Cl6CrInRb (C2)
functional: r²SCAN+U+rVV10
enthalpy of formation: -1.57 eV atom⁻¹

La2OS2 (Ibam)
functional: r2SCAN
enthalpy of formation: -2.97 eV atom⁻¹

Al3Mg2Si2 (C2/m)
functional: r2SCAN
enthalpy of formation: 0.05 eV atom⁻¹

Sc2Al (P63/mmc)
functional: r2SCAN
enthalpy of formation: -0.38 eV atom⁻¹

PZr2 (Pnma)
functional: r2SCAN
enthalpy of formation: -1.18 eV atom⁻¹

CaIrSi (Pnma)
functional: r2SCAN
enthalpy of formation: -0.85 eV atom⁻¹

As4HfNi2Pd2Ti2 (Pm)
functional: r2SCAN
enthalpy of formation: -0.75 eV atom⁻¹

Ni3RhGe4 (Pm)
functional: r2SCAN
enthalpy of formation: -0.34 eV atom⁻¹

CsRbAu2O2 (Amm2)
functional: r²SCAN+rVV10
enthalpy of formation: -0.87 eV atom⁻¹

Ca2CoTaO6 (P21/m)
functional: r²SCAN+U
enthalpy of formation: -2.85 eV atom⁻¹

PuPdPb (P63/mmc)
functional: r2SCAN
enthalpy of formation: -0.57 eV atom⁻¹

Ba2InAsO (P21/m)
functional: r²SCAN+rVV10
enthalpy of formation: -1.67 eV atom⁻¹

Ca2CoNpO6 (P2_1/c)
functional: r²SCAN+U
enthalpy of formation: -2.86 eV atom⁻¹

Mg8PdSn2 (Immm)
functional: r2SCAN
enthalpy of formation: -0.23 eV atom⁻¹

AgCl6Na2Y (R3)
functional: r²SCAN+rVV10
enthalpy of formation: -2.06 eV atom⁻¹

Al6HfV (P4/mmm)
functional: r2SCAN
enthalpy of formation: -0.36 eV atom⁻¹

BaNp2PdS4 (Cmcm)
functional: r2SCAN
enthalpy of formation: -1.98 eV atom⁻¹

AmO6U2 (P2)
functional: r²SCAN+U
enthalpy of formation: -3.59 eV atom⁻¹

C18H10F2N2O (P-1)
functional: r²SCAN+rVV10
enthalpy of formation: -0.12 eV atom⁻¹

Al2Pd8Zr (Immm)
functional: r2SCAN
enthalpy of formation: -0.72 eV atom⁻¹

C15H14AuCl2NS2 (C2/c)
functional: r²SCAN+rVV10
enthalpy of formation: -0.07 eV atom⁻¹

In6SnBi (P4/mmm)
functional: r2SCAN
enthalpy of formation: 0.06 eV atom⁻¹

NaCa2PuBr8 (P2/m)
functional: r²SCAN+rVV10
enthalpy of formation: -2.06 eV atom⁻¹

O12Pu3Rb2V (C2/m)
functional: r²SCAN+U
enthalpy of formation: -2.50 eV atom⁻¹

Al3CuNi2 (P4/mmm)
functional: r2SCAN
enthalpy of formation: -0.54 eV atom⁻¹

Ba3Te2O9 (R-3c)
functional: r2SCAN
enthalpy of formation: -2.15 eV atom⁻¹

Sc2Zn (P6_3/mmc)
functional: r2SCAN
enthalpy of formation: -0.26 eV atom⁻¹

BaGe2Ni2 (Cmcm)
functional: r2SCAN
enthalpy of formation: -0.52 eV atom⁻¹

O3SeZn (P2_1/c)
functional: r2SCAN
enthalpy of formation: -1.18 eV atom⁻¹
measured: O3SeZn (phase not stated): formation enthalpy = -155.9 kcal/mol (298 K)

NaCeIrH6 (F-43m)
functional: r2SCAN
enthalpy of formation: -0.56 eV atom⁻¹

AsLaPt (I4_1md)
functional: r2SCAN
enthalpy of formation: -1.45 eV atom⁻¹

GeMn6Si (P4/mmm)
functional: r2SCAN
enthalpy of formation: -0.18 eV atom⁻¹